ordered Hf0.5Zr0.5O2 (P21), As(O), chemically ordered alloy, host site 2a with 2 Zr/1 Hf/1 O coordination, d_avg = 2.21 Å / HSE06 / distance between As and its nearest neighbor O in the +7 charge state: 1.80 Å / off-center displacement of As (charge state +7): 1.76 Å / distance between As and its nearest neighbor O in the +5 charge state: 1.79 Å / off-center displacement of As (charge state +5): 1.56 Å / distance between As and its nearest neighbor O in the +3 charge state: 1.80 Å / off-center displacement of As (charge state +3): 1.01 Å
tetragonal perovskite TiPbO3, As(Pb) / HSE06 / distance between As and its nearest neighbor O in the +1 charge state: 1.93 Å / off-center displacement of As (charge state +1): 0.64 Å / distance between As and its nearest neighbor O in the 0 charge state: 1.92 Å / off-center displacement of As (charge state 0): 0.64 Å
bixbyite In2O3, As(O) / HSE06 / distance between As and its nearest neighbor O in the +5 charge state: 1.74 Å / off-center displacement of As (charge state +5): 1.72 Å / distance between As and its nearest neighbor O in the +3 charge state: 1.80 Å / off-center displacement of As (charge state +3): 1.73 Å / distance between As and its nearest neighbor O in the +1 charge state: 1.85 Å / off-center displacement of As (charge state +1): 0.95 Å
cuprite Cu2O, As(Cu) / r2SCAN / distance between As and its nearest neighbor O in the -2 charge state: 1.80 Å / off-center displacement of As (charge state -2): 0.85 Å
YAG (Y3Al5O12) (Ia-3d), interstitial As / DD-RSH-CAM (remark: this charge state isn't settled) / distance between As and its nearest neighbor O in the +5 charge state: 1.74 Å / distance between As and its nearest neighbor O in the +3 charge state: 1.70 Å / distance between As and its nearest neighbor O in the +1 charge state: 1.81 Å / distance between As and its nearest neighbor O in the -1 charge state: 1.83 Å
alpha-Al2O3 (R-3c), As on O's site / HSE06 / distance between As and its nearest neighbor O in the +5 charge state: 1.70 Å / off-center displacement of As (charge state +5): 1.16 Å / distance between As and its nearest neighbor O in the +3 charge state: 1.80 Å / off-center displacement of As (charge state +3): 1.15 Å / distance between As and its nearest neighbor O in the +1 charge state: 1.96 Å / off-center displacement of As (charge state +1): 0.66 Å
C-type Dy2O3, As(i) / HSE06 / distance between As and its nearest neighbor O in the +5 charge state: 1.85 Å / distance between As and its nearest neighbor O in the +3 charge state: 1.77 Å / distance between As and its nearest neighbor O in the +1 charge state: 2.07 Å / distance between As and its nearest neighbor O in the -1 charge state: 1.94 Å / distance between As and its nearest neighbor Dy in the -3 charge state: 2.53 Å
tetragonal TiBaO3 (P4mm), As(Ti) / r2SCAN (remark: the perfect host is probably unstable at 0 K) / distance between As and its nearest neighbor O in the +1 charge state: 1.77 Å / off-center displacement of As (charge state +1): 0.03 Å / distance between As and its nearest neighbor O in the -1 charge state: 1.80 Å / off-center displacement of As (charge state -1): 0.18 Å
hexagonal La2O3, As(i) / r2SCAN (remark: this charge state isn't settled) / distance between As and its nearest neighbor O in the +5 charge state: 1.87 Å / distance between As and its nearest neighbor O in the +3 charge state: 1.78 Å / distance between As and its nearest neighbor O in the -1 charge state: 1.84 Å / distance between As and its nearest neighbor La in the -3 charge state: 2.75 Å
rutile TiO2 (P42/mnm), As on O's site / DD-RSH-CAM (remark: this charge state isn't settled) / distance between As and its nearest neighbor O in the +5 charge state: 1.73 Å / off-center displacement of As (charge state +5): 1.49 Å / distance between As and its nearest neighbor O in the +4 charge state: 1.72 Å / off-center displacement of As (charge state +4): 1.48 Å / distance between As and its nearest neighbor Ti in the -1 charge state: 2.39 Å / off-center displacement of As (charge state -1): 0.63 Å
GaInZnO4 (R3m), As(i) / HSE06 (remark: the guest may have taken a host atom's site; this charge state isn't settled) / distance between As and its nearest neighbor O in the +5 charge state: 1.69 Å
cubic Sc2O3 (Ia-3), As(Sc), at the 8a Wyckoff position with 6 O nearest neighbours, average distance 2.12 Å / DD-RSH-CAM / distance between As and its nearest neighbor O in the +2 charge state: 1.85 Å / off-center displacement of As (charge state +2): 0.00 Å / distance between As and its nearest neighbor O in the 0 charge state: 1.84 Å / off-center displacement of As (charge state 0): 0.31 Å
WO3 (P21/c), As(W) / DD-RSH-CAM (remark: this charge state isn't settled) / distance between As and its nearest neighbor O in the -1 charge state: 1.69 Å / off-center displacement of As (charge state -1): 0.03 Å / distance between As and its nearest neighbor O in the -2 charge state: 1.68 Å / off-center displacement of As (charge state -2): 0.05 Å
bixbyite Y2O3, As(i) / r2SCAN / distance between As and its nearest neighbor O in the +5 charge state: 1.87 Å / distance between As and its nearest neighbor O in the +3 charge state: 1.81 Å / distance between As and its nearest neighbor O in the -1 charge state: 1.98 Å / distance between As and its nearest neighbor Y in the -3 charge state: 2.52 Å
Si2ON2 (Cmc21), As on Si's site / DD-RSH-CAM / distance between As and its nearest neighbor O in the +1 charge state: 1.68 Å / off-center displacement of As (charge state +1): 0.02 Å / distance between As and its nearest neighbor N in the -1 charge state: 1.87 Å / off-center displacement of As (charge state -1): 0.38 Å / distance between As and its nearest neighbor N in the -3 charge state: 1.92 Å / off-center displacement of As (charge state -3): 0.62 Å
monoclinic HfO2 (P21/c), interstitial As / r2SCAN / distance between As and its nearest neighbor O in the +5 charge state: 1.76 Å / distance between As and its nearest neighbor O in the +3 charge state: 1.75 Å / distance between As and its nearest neighbor O in the -1 charge state: 1.93 Å / distance between As and its nearest neighbor Hf in the -3 charge state: 2.47 Å
B-Ta2O5 (C2/c), As on Ta's site / HSE06 / distance between As and its nearest neighbor O in the -2 charge state: 1.77 Å / off-center displacement of As (charge state -2): 0.25 Å
zircon-type HfSiO4, As(Si) / HSE06 (remark: this charge state isn't settled) / distance between As and its nearest neighbor O in the +1 charge state: 1.66 Å / off-center displacement of As (charge state +1): 0.00 Å / distance between As and its nearest neighbor O in the -1 charge state: 1.81 Å / off-center displacement of As (charge state -1): 0.42 Å / distance between As and its nearest neighbor O in the -3 charge state: 1.87 Å / off-center displacement of As (charge state -3): 0.89 Å
B1 MgO, As(O) / DD-RSH-CAM / distance between As and its nearest neighbor O in the +5 charge state: 1.72 Å / off-center displacement of As (charge state +5): 1.46 Å / distance between As and its nearest neighbor O in the +3 charge state: 1.81 Å / off-center displacement of As (charge state +3): 1.47 Å / distance between As and its nearest neighbor Mg in the +1 charge state: 2.38 Å / off-center displacement of As (charge state +1): 0.00 Å
B-Nb2O5, As(i) / HSE06 / distance between As and its nearest neighbor O in the +5 charge state: 1.79 Å / distance between As and its nearest neighbor O in the +3 charge state: 1.81 Å / distance between As and its nearest neighbor O in the +2 charge state: 1.81 Å / distance between As and its nearest neighbor O in the -1 charge state: 2.01 Å
tetragonal SnO, As(Sn) / HSE06 / distance between As and its nearest neighbor O in the +1 charge state: 1.91 Å / off-center displacement of As (charge state +1): 0.35 Å
TiZrPb2O6 (R3m), As(O), at the 9b position, nearest neighbors 1 Zr, 1 Ti and 1 Pb, mean distance 2.19 Å / DD-RSH-CAM / distance between As and its nearest neighbor O in the +5 charge state: 1.74 Å / off-center displacement of As (charge state +5): 1.92 Å / distance between As and its nearest neighbor Ti in the -1 charge state: 2.37 Å / off-center displacement of As (charge state -1): 0.24 Å
cubic SrTiO3 (Pm-3m), As on Sr's site / HSE06 / distance between As and its nearest neighbor O in the +1 charge state: 1.83 Å / off-center displacement of As (charge state +1): 0.85 Å
wurtzite BeO (P63mc), As on O's site / DD-RSH-CAM / distance between As and its nearest neighbor O in the +5 charge state: 1.74 Å / off-center displacement of As (charge state +5): 1.27 Å / distance between As and its nearest neighbor Be in the +2 charge state: 2.20 Å / off-center displacement of As (charge state +2): 0.17 Å / distance between As and its nearest neighbor Be in the +1 charge state: 2.03 Å / off-center displacement of As (charge state +1): 0.07 Å